formula	system	theory	remark	result
methyl-functionalized amorphous SiO2 (model of SiOCH) with 2.8 Si-CH3/nm² and 1.4 OH/nm²	reaction C2H3O2* + HCl → AcOH + Cl* at a full inhibitor layer of acetic acid (bound by AcOH + OH* → C2H3O2* + H2O; 0.7 per nm²), slab cell with a surface area of 1.45 nm²	r2SCAN+rVV10	one patch of a glass that a learned potential made; the saddle covers only part of the step; the slab may have a lower form	H–O separation at the saddle point for the bond that forms 0.99 angstrom; Cl–Si separation at the saddle point for the bond that forms 2.18 angstrom; d_TS(Cl–H) of the bond cleaved in the reaction 2.03 angstrom; d_TS(O–Si) of the bond cleaved in the reaction 2.04 angstrom; lower bound on the imaginary frequency of the transition state 62 cm-1; zero-point energy difference between the transition state and the separated reactants 0.15 eV
bare W(110)	HfCl4 adsorbed on a full inhibitor layer of acetone (bound by acetone → C3H5O* + ½ H2; 4.7 per nm²), 1.48 nm² cell	transition-state theory on optB88-vdW//r2SCAN+rVV10	not checked against measurements; the adsorbed precursor has a lower state, perhaps behind a barrier; with estimated vibrations	decadic logarithm of the molecular desorption rate constant in s⁻¹ at 150 °C 11.1; decadic logarithm of the molecular desorption rate constant in s⁻¹ at 250 °C 12.2; decadic logarithm of the molecular desorption rate constant in s⁻¹ at 350 °C 12.9
amorphous HfO2 with 6.7 OH per nm²	reaction O-H* + Si(nPr)Cl3 → O-Si(nPr)Cl2* + HCl (Si(nPr)Cl3 = trichloro(propyl)silane), 1.19 nm² cell	r2SCAN+rVV10	not checked against measurements; one patch of a glass that a learned potential made; other bonds change too	energy change of reaction from isolated reactants to adsorbed products -1.15 eV; net reaction energy with reactants and products at infinite separation -0.85 eV; ΔE_des (gaseous product) 0.30 eV
bare TiN(100)	Mo(CO)6 adsorbed on a full inhibitor layer of acetic acid (bound by AcOH → C2H3O2* + ½ H2; 5.6 per nm²), 1.78 nm² cell	transition-state theory on optB88-vdW//r2SCAN+rVV10	not checked against measurements; with estimated vibrations	Arrhenius activation energy of molecular desorption at 250 °C 0.50 eV; decadic logarithm of the molecular desorption rate constant in s⁻¹ at 150 °C 10.4; decadic logarithm of the molecular desorption rate constant in s⁻¹ at 250 °C 11.6; decadic logarithm of the molecular desorption rate constant in s⁻¹ at 350 °C 12.3
bare ruthenium(0001)	bis(hexafluoroacetylacetonato)copper adsorbed on a full inhibitor layer of (dimethylamino)trimethylsilane (bound by SiMe3(NMe2) → SiC5H14N* + ½ H2; 1.9 per nm²), less one molecule per cell,, slab cell with a surface area of 1.57 nm²	r2SCAN+rVV10	-	closest C···Ru contact, C of the molecule to Ru of the surface 2.14 angstrom; elevation of the precursor's Cu above the highest non-hydrogen atom of the undisturbed layer -1.6 angstrom; net molecular charge in the adsorbed state (Bader partitioning) -1.51 e
bare Cu(110)	reaction Hf(NMe2)4 → Hf(NMe2)3* + NMe2* (Hf(NMe2)4 = tetrakis(dimethylamido)hafnium) at a full inhibitor layer of aniline (bound by aniline → C6H6N* + ½ H2; 3.7 per nm²), 1.08 nm² cell	rev-vdW-DF2//r2SCAN+rVV10	not checked against measurements	energy change of reaction from isolated reactants to adsorbed products 0.80 eV